{"compound": "SrO-terminated tetragonal SrTiO3(001), hydroxylated with 3.3 two-Sr-bridging OH and 3.3 lattice OH per nm², with MoO2Cl2 adsorbed", "system": "coverage 0.83 per nm², reacted: split into MoO2Cl (on O and Sr) and Cl (on Sr), 1 Mo-Cl bond opened", "method": "RPBE-D3//r2SCAN+rVV10", "remark": "not checked against measurements; the real surface's reconstruction is left out; the surface is metastable, as it has a lower form; other products may be lower", "reactive chemisorption energy, gas-phase reference (negative = exothermic) [eV]": -2.83}
{"compound": "PCl3 on clean monoclinic HfO2(-111)", "system": "coverage 0.76 per nm², reacted: split into PCl2 (on Hf and O) and Cl (on Hf), 1 P-Cl bond opened", "method": "rev-vdW-DF2//r2SCAN+rVV10", "remark": "not checked against measurements; other products may be lower", "reactive chemisorption energy, gas-phase reference (negative = exothermic) [eV]": -2.65}
{"compound": "SiMe2(NMe2)2 adsorbed on bare β-Si3N4(0001)", "system": "coverage 0.67 per nm², reacted: split into SiC6H17N2 (on N and Si) and H (on N), 1 C-H bond opened", "method": "RPBE-D3//r2SCAN+rVV10", "remark": "not checked against measurements; the surface is metastable, as it has a lower form; other products may be lower", "reactive chemisorption energy, gas-phase reference (negative = exothermic) [eV]": -4.66}
{"compound": "Ti(NMe2)4 adsorbed on hydroxylated rutile SnO2(110), with 4.7 terminal OH and 4.7 bridging OH per nm²", "system": "coverage 0.78 per nm², reacted: TiC8H25N4 (with H from the surface, on O)", "method": "r2SCAN+rVV10", "remark": "not checked against measurements; depends on the slab's thickness; other products may be lower", "reactive chemisorption energy, gas-phase reference (negative = exothermic) [eV]": -1.73}
{"compound": "MoF6 on fluorinated bixbyite In2O3(111) (3.4 bridging F/nm²)", "system": "coverage 0.56 per nm², reacted: split into MoOF5 (with O from the surface, on In) and F (on In), 1 Mo-F bond opened", "method": "r2SCAN+rVV10", "remark": "not checked against measurements; other products may be lower", "reactive chemisorption energy, gas-phase reference (negative = exothermic) [eV]": -2.63}
{"compound": "Ti(OiPr)4 adsorbed on bare rutile TiO2(110)", "system": "coverage 0.65 per nm², reacted: split into TiC9H21O3 (on O and Ti) and C3H7O (on Ti), 1 Ti-O bond opened", "method": "rev-vdW-DF2//r2SCAN+rVV10", "remark": "not checked against measurements; depends on the slab's thickness; other products may be lower", "reactive chemisorption energy, gas-phase reference (negative = exothermic) [eV]": -2.79}